Q: What does r²SCAN give for TaPd (space group P4/nmm)?
A: The wavelength of the dip in R(λ) is 610 nm and the dip reflectance is 52 %.

Q: What does r²SCAN give for Nb2RhAu2 (space group Immm)?
A: The wavelength of the dip in R(λ) is 400 nm and the dip reflectance is 51 %.

Q: What does r2SCAN+rVV10 give for BaRuGe (space group P4/nmm)?
A: The wavelength of the dip in R(λ) is 410 nm and the dip reflectance is 36 %.

Q: What does r²SCAN give for trigonal SrMgRh2Ga2 (space group P-3m1, #164)?
A: The wavelength of the dip in R(λ) is 670 nm and the dip reflectance is 55 %.

Task: estimate the r²SCAN result for tetragonal Mn2Co2RhPtAl2 (space group P-4m2, #115).
Answer: wavelength of the dip in R(λ) 430 nm and dip reflectance 45 %

Task: estimate the r²SCAN result for tetragonal SrRhZnSi2 (space group I-4m2, #119).
Answer: wavelength of the dip in R(λ) 600 nm and dip reflectance 31 %

Q: What does r²SCAN give for tetragonal SrCuAgSn2 (space group I-4m2, #119)?
A: The wavelength of the dip in R(λ) is 700 nm and the dip reflectance is 35 %.

Task: estimate the r²SCAN result for monoclinic HfNb (space group P21/m, #11).
Answer: wavelength of the dip in R(λ) 440 nm and dip reflectance 47 %

Task: estimate the r²SCAN result for orthorhombic Y4SiCSb (space group Cmcm, #63).
Answer: wavelength of the dip in R(λ) 460 nm and dip reflectance 37 %

Q: What does r²SCAN give for tetragonal Sr2Pd4Bi3As (space group P-4m2, #115)?
A: The wavelength of the dip in R(λ) is 460 nm and the dip reflectance is 31 %.

Q: What does r²SCAN give for tetragonal Ti4VSi3 (space group I4/mcm, #140)?
A: The wavelength of the dip in R(λ) is 660 nm and the dip reflectance is 46 %.

Q: What does r²SCAN give for HfFe4Ag (space group F-43m)?
A: The wavelength of the dip in R(λ) is 420 nm and the dip reflectance is 47 %.

Q: What does r²SCAN give for orthorhombic Zn3Ga2Al3 (space group Immm, #71)?
A: The wavelength of the dip in R(λ) is 720 nm and the dip reflectance is 81 %.

Task: estimate the r²SCAN result for La3Ru8B6 (space group Fmmm).
Answer: wavelength of the dip in R(λ) 560 nm and dip reflectance 42 %

Task: estimate the r²SCAN result for orthorhombic La2In3 (space group Fdd2, #43).
Answer: wavelength of the dip in R(λ) 400 nm and dip reflectance 44 %

Task: estimate the r2SCAN+rVV10 result for monoclinic Sr5Au2N2 (space group C2/m, #12).
Answer: wavelength of the dip in R(λ) 410 nm and dip reflectance 24 %